the reaction BHN(CH3)2* → BN(CH3)2* + H* on Mo(111) by optB88-vdW//rev-vdW-DF2 (remark: not checked against measurements) -> reaction energy (each species adsorbed separately) -0.14 eV
reaction H2O* + F* → HF* + OH* on the Ru(0001) surface by r2SCAN+rVV10//rev-vdW-DF2 (remark: not checked against measurements) -> reaction energy (each species adsorbed separately) 0.32 eV
decomposition of adsorbed Rh(CH2CHCH2)3 to adsorbed Rh(CH2CHCH2)2 and adsorbed CH2CHCH2 on the Rh(211) surface by rev-vdW-DF2 (remark: this method puts whole depositions too far uphill) -> reaction energy (each species adsorbed separately) -1.31 eV
a-SiO2 with a surface OH coverage of 4.1 per nm², reaction Ru(tmm)(CO)3 → Ru(tmm)(CO)2* + CO (Ru(tmm)(CO)3 = tricarbonyl(trimethylenemethane)ruthenium) at a full inhibitor layer of methanesulfonic acid (bound by MeSO3H + OH* → CH3SO3* + H2O; 3.4 per nm²), less one molecule per cell,, 1.45 nm² cell by HSE06-D3(BJ)//r2SCAN+rVV10 (remark: not checked against measurements; a product has no bond to the surface, and might desorb; one patch of a glass that a learned potential made; the slab has a lower form) -> reaction energy (from the separated reactants to the adsorbed products) 0.96 eV, reaction energy (from the separated reactants to the separated products) 1.25 eV
the reaction AlH2(Me-amd)* → AlH(Me-amd)* + H* on Al/Rh-terminated RhAl(110), Me-amd: N,N'-dimethylacetamidinate by RPBE//rev-vdW-DF2 (remark: this method puts whole depositions too far uphill) -> reaction energy (each species adsorbed separately) -0.03 eV
Cu(111) (clean surface), reaction [C4H9O3P]H* + Ru(EtCp)2 → [C4H9O3P]Ru(EtCp)* + EtCpH (Ru(EtCp)2 = bis(ethylcyclopentadienyl)ruthenium) at a full inhibitor layer of butylphosphonic acid (bound by BuPO3H2 → PC4H10O3* + ½ H2; 5.4 per nm²), less one molecule per cell,, 1.48 nm² cell by r2SCAN+rVV10 (remark: not checked against measurements; the reference layer relaxed to a lower form) -> reaction energy (from the separated reactants to the adsorbed products) 1.78 eV, reaction energy (from the separated reactants to the separated products) 2.82 eV
surface reaction RuCl2(CO)3(ads) + SiI3(ads) → RuCl(CO)3(ads) + SiClI3(ads) on the Ru/Si-terminated (110) surface of CsCl-type RuSi by r2SCAN+rVV10//rev-vdW-DF2 (remark: this method puts whole depositions too far uphill) -> reaction energy (each species adsorbed separately) 1.06 eV
Si(111), with one H on each top Si atom, etch step (*Si)GeH2(OH) → *Si(OH) + GeH2(g) (GeH2 leaving), 1.15 nm² cell by RPBE//r2SCAN+rVV10 (remark: r2SCAN+rVV10 missed its lab check on desorption) -> reaction energy (to the separated products) 1.09 eV
a-Al2O3 with a surface OH coverage of 7.2 per nm², reaction O-H* + HfCp2Cl2 → O-Hf(C5H5)2Cl* + HCl (HfCp2Cl2 = dichlorobis(cyclopentadienyl)hafnium), 1.11 nm² cell by optB88-vdW//r2SCAN+rVV10 (remark: not checked against measurements; one patch of a glass that a learned potential made; the slab has a lower form) -> reaction energy (from the separated reactants to the adsorbed products) -1.08 eV, reaction energy (from the separated reactants to the separated products) -0.79 eV, desorption energy of the gaseous product 0.29 eV
a-TiO2 with a surface OH coverage of 4.1 per nm², reaction O-H* + Hf(NMe2)4 → O-Hf(NMe2)3* + HNMe2 (Hf(NMe2)4 = tetrakis(dimethylamido)hafnium) at a full inhibitor layer of trimethoxy(propyl)silane (bound by Si(nPr)(OMe)3 + H* → SiC5H13O2* + CH4O; 2.0 per nm²), less one molecule per cell,, 1.46 nm² cell by r2SCAN+rVV10 (remark: not checked against measurements; one patch of a glass that a learned potential made) -> reaction energy (from the separated reactants to the adsorbed products) -2.16 eV, reaction energy (from the separated reactants to the separated products) -1.72 eV
decomposition step of surface-bound cyclic CCCH2CH2CCHCH2CH2 to cyclic CCCH2CH2CHCCH2CH plus adsorbed H on Ir(211) by r2SCAN+rVV10//rev-vdW-DF2 (remark: not checked against measurements) -> reaction energy (each species adsorbed separately) -0.33 eV
the reaction CH3OH* → CH3* + OH* on Si-terminated NbSi2(10-12) by r2SCAN+rVV10//rev-vdW-DF2 (remark: not checked against measurements) -> reaction energy (each species adsorbed separately) -2.15 eV